Calculated properties

compound; space group; functional; formation enthalpy [eV per atom]
Hf4MoPd3; P4/mmm; r²SCAN; -0.51